{"compound": "rhombohedral ThH2Cl2", "space_group": "R-3m", "method": "r²SCAN+rVV10", "quadrupole coupling size (H) [MHz]": 0.039, "highest NQR line (H) [MHz]": 0.029, "field gradient Vzz (Cl) [×10²¹ V/m²]": -0.132, "field gradient's asymmetry (Cl)": 0.00, "quadrupole coupling size (Cl) [MHz]": 0.260, "highest NQR line (Cl) [MHz]": 0.130}
{"compound": "tetragonal Co2TiSc", "space_group": "P4/mmm", "method": "r2SCAN meta-GGA", "magnetic moment [μB/atom]": 0.28}
{"compound": "ScNi3Cu2", "space_group": "P6/mmm", "method": "r2SCAN meta-GGA", "nearest neighbours (Ni–Ni) [Å]": 2.38, "nearest neighbours (Ni–Cu) [Å]": 2.40, "nearest neighbours (Sc–Cu) [Å]": 2.75}
{"compound": "rhombohedral YCa2SbO6", "space_group": "R-3", "method": "r2SCAN meta-GGA", "bulk modulus [GPa]": 142}
{"compound": "cubic Rh6Ce2H", "space_group": "Fm-3m", "method": "r2SCAN meta-GGA", "unscreened plasma energy of free electrons [eV]": 5.48, "lowest plasmon [eV]": 10.36, "plasmonic quality −ε1/ε2 at 633 nm": 0.49, "sunlight absorbed by an opaque piece [%]": 40, "daylight through a 10 nm film [%]": 33, "mean interband ε2 from 800 to 2500 nm": 36}
{"compound": "tetragonal ZnLaAs2", "space_group": "P4/nmm", "method": "r2SCAN meta-GGA", "absorption of a small sphere in water (400 to 700 nm) [μm²/μm³]": 11, "absorption of a small sphere in water (700 to 1350 nm) [μm²/μm³]": 8.2}
{"compound": "Li2Co(CO3)2·4H2O", "space_group": "C2/c", "method": "r²SCAN+U+rVV10", "mean Bader basin volume (Li) [Å³]": 3.1, "mean Bader basin volume (Co) [Å³]": 10.0, "mean Bader basin volume (H) [Å³]": 1.6, "mean Bader basin volume (C) [Å³]": 3.2, "mean Bader basin volume (O) [Å³]": 15.3}
{"compound": "monoclinic Np2UNa3S6", "space_group": "C2/m", "method": "r2SCAN meta-GGA", "mean Bader basin volume (Na) [Å³]": 9.5, "mean Bader basin volume (U) [Å³]": 21.3, "mean Bader basin volume (Np) [Å³]": 21.1, "mean Bader basin volume (S) [Å³]": 32.8}
{"compound": "trigonal CoTlSbF6", "space_group": "P3", "method": "r²SCAN+U", "volume [Å³/atom]": 17.2}
{"compound": "Heusler GaZrNi2", "method": "r2SCAN meta-GGA", "wavelength (dip in reflectance) [nm]": 500, "reflectance (dip in reflectance) [%]": 40}
{"compound": "trigonal MoWTeSe2S", "space_group": "P3m1", "method": "r²SCAN+rVV10", "interband ε2 (0.5 eV)": 0.00, "interband ε2 (0.75 eV)": 0.01, "interband ε2 (1 eV)": 0.12, "interband ε2 (1.25 eV)": 1.8, "interband ε2 (1.5 eV)": 4.2, "interband ε2 (2 eV)": 7.8}
{"compound": "Ag3GaAl2", "space_group": "Pmmn", "method": "r2SCAN meta-GGA", "electrons per atom (filled shells, Al 3p)": 2.3, "band centre from the Fermi level (filled shells, Al 3p) [eV]": -4.24}
{"compound": "triclinic Na4Sn4C6O12F6", "space_group": "P-1", "method": "r2SCAN meta-GGA", "mean Bader basin volume (Na) [Å³]": 8.7, "mean Bader basin volume (Sn) [Å³]": 22.8, "mean Bader basin volume (C) [Å³]": 4.7, "mean Bader basin volume (O) [Å³]": 15.7, "mean Bader basin volume (F) [Å³]": 16.5}
{"compound": "orthorhombic Al2Ga2Bi2O9", "space_group": "Pbam", "method": "r²SCAN shifted to the HSE06 gap", "onset of direct absorption at 1 per μm [eV]": 4.50, "calculated onset above band gap [eV]": 0.45, "onset of direct absorption at 10 per μm [eV]": 4.97, "direct absorption at 589 nm [per μm]": 0.00, "efficiency of an ideal solar cell 0.5 μm thick by direct absorption [%]": 0.0}
{"compound": "tetragonal CuRh12Fe3", "space_group": "P4/mmm", "method": "r2SCAN meta-GGA", "formation energy [eV/atom]": -0.06}
{"compound": "ScZrAu2Ga2", "space_group": "P-6m2", "method": "r2SCAN meta-GGA", "permittivity at 633 nm (ε1)": 4.5, "permittivity at 633 nm (ε2)": 20}